DFT results

Pb₄Sn₂STe₅ in P3m1, no. 156 was studied in DFT-PBEsol, where its lowest optical phonon at the zone centre (negative if imaginary) equals 21.03 cm⁻¹.
Zr₆O₂N in P-31m, no. 162 was studied in DFT-PBEsol, where its lowest optical phonon at the zone centre (negative if imaginary) equals 119.0 cm⁻¹.
NaRbLa₂O₄ in P-6m2, no. 187 was studied in DFT-PBEsol, where its lowest optical phonon at the zone centre (negative if imaginary) equals 24.60 cm⁻¹.
Within rev-vdW-DF2, RbLiSe in P4/nmm, no. 129 (uniaxial strain ε = -1.2% along [100]) is found to have a lowest optical phonon at the zone centre (negative if imaginary) of 65.22 cm⁻¹.
HfTi₂C₄ in Immm, no. 71 was studied in MACE-MPA-0 (machine-learned potential), where its lowest optical phonon at the zone centre (negative if imaginary) equals 60.60 cm⁻¹.
Within DFT-PBEsol, Ti6ZnSn in P4/mmm is found to have a lowest optical phonon at the zone centre (negative if imaginary) of 114.3 cm⁻¹.
ZrCoGa₂ in Cmcm, no. 63 was studied in PET-OMat-S (machine-learned potential), where its lowest optical phonon at the zone centre (negative if imaginary) equals 95.83 cm⁻¹.
C10H12N2 in Cc (at 2 GPa) was studied in r2SCAN+D3(BJ), where its lowest optical phonon at the zone centre (negative if imaginary) equals 11.98 cm⁻¹.
LiAgBi₂Se₄ in P2/m, no. 10 was studied in PET-OMat-S (machine-learned potential), where its lowest optical phonon at the zone centre (negative if imaginary) equals 36.89 cm⁻¹.
Ta2WCo5 in Pmmm was studied in SevenNet-0 (machine-learned potential), where its lowest optical phonon at the zone centre (negative if imaginary) equals 53.33 cm⁻¹.
ordered GeS₀.₆Te₀.₄ in Immm, no. 71 was studied in DFT-PBEsol, where its lowest optical phonon at the zone centre (negative if imaginary) equals -120.3 cm⁻¹.
Sn₃As₄ in P-43m, no. 215 was studied in DFT (LDA), where its lowest optical phonon at the zone centre (negative if imaginary) equals 60.89 cm⁻¹.
Cu₆GaSb in Pmm2, no. 25 was studied in PET-OMat-S (machine-learned potential), where its lowest optical phonon at the zone centre (negative if imaginary) equals 65.12 cm⁻¹.
Within HISS, CuAg in P2₁/m, no. 11 is found to have a lowest optical phonon at the zone centre (negative if imaginary) of 70.94 cm⁻¹.
TiGeSi₂O₈ in Pm, no. 6 was studied in MACE-MPA-0 (machine-learned potential), where its lowest optical phonon at the zone centre (negative if imaginary) equals 151.8 cm⁻¹.
Within DFT-PBEsol, Mg5Ag6In in Immm is found to have a lowest optical phonon at the zone centre (negative if imaginary) of 37.74 cm⁻¹.
Within PET-OMat-S (machine-learned potential), Al₃Te₂Se₂ in C2/m, no. 12 is found to have a lowest optical phonon at the zone centre (negative if imaginary) of 41.25 cm⁻¹.
Within MACE-MPA-0 (machine-learned potential), MnGe₃S₂Te₂ in R-3m, no. 166 is found to have a lowest optical phonon at the zone centre (negative if imaginary) of -46.16 cm⁻¹.
BNH₂ in P4₃2₁2, no. 96 (P = 0.5 GPa) was studied in PET-MAD-S 1.6+D3(BJ) (machine-learned potential), where its lowest optical phonon at the zone centre (negative if imaginary) equals 50.34 cm⁻¹.
Within SevenNet-0 (machine-learned potential), Ba₂Lu₂S₅ in Ima2, no. 46 is found to have a lowest optical phonon at the zone centre (negative if imaginary) of 44.24 cm⁻¹.
Within SevenNet-0 (machine-learned potential), GaAl4B3As8 in Cm is found to have a lowest optical phonon at the zone centre (negative if imaginary) of 67.23 cm⁻¹.
MoCoGaC in P6₃mc, no. 186 was studied in HISS, where its lowest optical phonon at the zone centre (negative if imaginary) equals 81.55 cm⁻¹.
SrN₆ in P2₁/m, no. 11 was studied in DFT (r2SCAN), where its lowest optical phonon at the zone centre (negative if imaginary) equals 61.26 cm⁻¹.
Within DFT (r2SCAN), Ti₂FePd₉ in P4/mmm, no. 123 is found to have a lowest optical phonon at the zone centre (negative if imaginary) of 80.27 cm⁻¹.